DFT results

1. amorphous mixed oxide of indium, gallium and zinc in the atomic proportions 1:1:2, metal with a share of the trapped electrons at interstitial H (charge -1; with two electrons trapped on metals): r²SCAN ΔSCF (remark: not checked against measurements; a learned potential made the glass; without the cell's charged background, about 0.2 eV higher per unit of positive charge; some sites may ionize in a larger cell; some sites aren't minima in HSE06; most sites include a lasting rearrangement of the glass; most sites are probably less stable than at charge +1) core-level In 3d binding-energy shift (relative to its element's mean in the defect-free film, mean over 20 sites where that is In) -0.44 eV, core-level In 3d binding-energy shift (relative to its element's mean in the defect-free film, lowest of 20 sites where that is In) -1.05 eV, core-level In 3d binding-energy shift (relative to its element's mean in the defect-free film, highest of 20 sites where that is In) 0.01 eV, core-level In 3d binding-energy shift (relative to its element's mean in the defect-free film, mean over the 8 sites where it's bonded to 3 O) -0.42 eV, core-level In 3d binding-energy shift (relative to its element's mean in the defect-free film, mean over the 9 sites where it's bonded to 4 O) -0.47 eV, core-level In 3d binding-energy shift (relative to its element's mean in the defect-free film, mean over the 3 sites where it's bonded to 5 O) -0.40 eV
2. C (Fd-3m), interstitial F, charge +1: HSE06 (partly with r²SCAN force constants) + T-matrix (remark: not checked against measurements; from a small supercell, whose images affect the defect strongly; rough, as an atom is too loosely held to be harmonic) resonant phonon-scattering frequency 2.3 THz
3. the gas-phase dissociative ionization e⁻ + ZnEt(SH) → ZnEt⁺ + SH + 2 e⁻: ωB97M-V//ωB97X-D3(BJ) (remark: not checked against measurements) thermochemical threshold energy at 0 K 10.65 eV
4. Al(C2H5)F* → Al(C2H5)* + F* on Al/Co-terminated CoAl(110): RPBE//rev-vdW-DF2 activation barrier from the adsorbed reactant 0.59 eV
5. amorphous SiO2 surface with 4.1 OH groups per nm², band of the rock of CH3 bonded to N (the 2nd highest in wavenumber of 4 such; 2 modes per cell) at the reacting site before the step O-H* + O-SiMe2(NMe2)* → (O)2SiMe2* + HNMe2 (earlier: SiMe2(NMe2)2 binds at O-H and loses NMe2 as HNMe2), 1.5 nm² cell: r²SCAN+rVV10 (remark: such values missed their lab check in r2SCAN+rVV10; one small patch, and a learned potential made the glass) harmonic wavenumber of the band's lowest mode 1167 cm-1, harmonic wavenumber of the band's highest mode 1178 cm-1, harmonic wavenumber (as seen by a field normal to the surface) 1168 cm-1, harmonic wavenumber (as seen by a field parallel to the surface) 1175 cm-1
6. a-GaZnO (Ga:Zn = 5:1), O atom (bonded to 3 Ga; 3.31 Å from the defect) at an O vacancy (charge +2; the missing O was bonded to 2 Ga and 2 Zn; nearest metals Ga at 2.2 Å, Ga at 2.4 Å, Zn at 2.5 Å, Zn at 2.7 Å and Ga at 3.0 Å): DFT (r2SCAN) (remark: such values missed their lab check; a learned potential made the glass; includes a lasting rearrangement of the glass) quadrupole coupling C_Q of ¹⁷O 5.83 MHz, field-gradient asymmetry η 0.70
7. Si(100)-(2×1) with one OH and one H on each dimer, all OH on the same side of the dimer row, etch step (*Si)2(*SiH)Si(OH) + HCl(g) → (*Si)2SiCl(OH) + *SiH2 (HCl breaking the Si-Si dimer bond), 1.18 nm² cell: transition-state theory on HSE06-D3(BJ)//r²SCAN+rVV10 (remark: r2SCAN+rVV10 missed its lab check on barriers) log10 of the rate of crossing the barrier in s⁻¹ (from the gas at 1 Torr, per free site, 25 °C) -7.6, log10 of the rate of crossing the barrier in s⁻¹ (from the gas at 1 Torr, per free site, 250 °C) -3.3, log10 of the rate of crossing the barrier in s⁻¹ (from the gas at 1 Torr, per free site, 600 °C) -0.9, log10 of the rate constant of crossing the barrier in s⁻¹ (from the adsorbed state, 25 °C) -5.5, log10 of the rate constant of crossing the barrier in s⁻¹ (from the adsorbed state, 250 °C) 2.3, log10 of the rate constant of crossing the barrier in s⁻¹ (from the adsorbed state, 600 °C) 6.5
8. bond scission of adsorbed MoO2I2 that gives MoOI2* and O* on molybdenum (321): harmonic transition-state theory on optB88-vdW//rev-vdW-DF2 (remark: the same calculation in rev-vdW-DF2 missed its lab check on barriers; it probably has a faster way to split; further bonds break past the saddle) log10 of the forward rate constant in s⁻¹ (200 °C) 10.9, log10 of the forward rate constant in s⁻¹ (300 °C) 11.2, log10 of the forward rate constant in s⁻¹ (400 °C) 11.4, log10 of the reaction probability per collision from the gas (300 °C) 0.0
9. SiH2 adsorbed on bare TiN(100), coverage 0.86 per nm², intact: vdW-DF2 (remark: the same calculation in r2SCAN+rVV10 missed its lab check) adsorption energy (negative if bound) -2.21 eV
10. nitrogen-on-oxygen substitutional defect in InGaZnO4 (amorphous, low density, 5.53 g/cm³), at an O site originally bonded to Ga at 1.87 Å, In at 2.11 Å, In at 2.24 Å, In at 2.42 Å, Fermi level at the conduction band minimum, against ½N2 and ½O2: HSE06 (relaxed in HSE06) (remark: a learned potential made the glass; not checked against measurements, and a related check on crystals missed; one site in one model; includes a lasting rearrangement of the glass) formation energy (charge +1) 5.08 eV
11. ZrHfO4 (Pc), nearest-neighbor H_i–C_O pair, polar orthorhombic phase, Hf and Zr in alternate (001) planes, charge -3, on the O site with 2 Hf at 2.13 to 2.25 Å and 2 Zr at 2.13 to 2.26 Å, atom: Hf with 1 H at 2.03 Å, 1 C at 2.10 Å and 6 O at 2.11 to 2.50 Å, 2.0 Å from the defect: DFT (r2SCAN) Bader charge of Hf (ground state) 2.44 e, change in the Bader charge of Hf (from the perfect crystal) -0.22 e
12. freestanding HfO2 membrane with (100) faces and 3 cation layers, derived from the monoclinic P21/c polymorph, bare: HSE06 on r²SCAN+rVV10 geometries (remark: not checked against measurements; it may have no barrier to the lower form; only metastable; the k-mesh can miss a band edge) ionisation energy (face with the higher vacuum level) 7.56 eV, ionisation energy (face with the lower vacuum level) 6.36 eV, electron affinity (face with the higher vacuum level) 3.49 eV, electron affinity (face with the lower vacuum level) 2.29 eV, computed band gap (counting any surface states) 4.07 eV
13. zincite (ZnO), Ar_i center: hybrid DFT (HSE06) (remark: a lower state may be missing; the carriers may be the host's own; the host's gap may be too narrow; this method missed its lab check) transition level above valence band (+1/0) 0.64 eV, transition level below conduction band (+1/0) 1.91 eV
14. elementary step Mo(NH2)F4* → MoF4* + NH2* on the Mo/N termination of β-Mo2N(001): rev-vdW-DF2 (remark: this method missed its lab check; the program warned about an electronic state) activation barrier from the adsorbed reactant 1.00 eV
15. dissociation of adsorbed Ta(CH3O)5 into adsorbed Ta(CH3O)4 and CH3O on the Si-terminated TaSi2(10-12) surface: harmonic transition-state theory on r²SCAN+rVV10//rev-vdW-DF2 (remark: the same calculation in rev-vdW-DF2 missed its lab check on barriers) log10 of the forward rate constant in s⁻¹ (200 °C) 11.9, log10 of the forward rate constant in s⁻¹ (300 °C) 11.9, log10 of the forward rate constant in s⁻¹ (400 °C) 11.9, log10 of the backward rate constant in s⁻¹ (300 °C, per site at unit coverages) 2.5, log10 of the reaction probability per collision from the gas (300 °C) 0.0
16. a-InGaO (In:Ga = 1:2), O atom (bonded to 1 In and 3 Ga; 3.87 Å from the defect) at an O vacancy holding two H (charge 0; as two H on metals; the missing O was bonded to 1 In and 2 Ga; nearest metals Ga at 1.9 Å, In at 2.4 Å, In at 3.1 Å, Ga at 3.3 Å and Ga at 3.4 Å): DFT (r2SCAN) (remark: not checked against measurements; a learned potential made the glass; includes a lasting rearrangement of the glass; with the core hole its sign may differ) initial-state O 1s binding-energy shift (relative to its element's mean in the defect-free film) 0.08 eV, initial-state O 1s binding-energy shift (relative to the same atom without the defect) 0.21 eV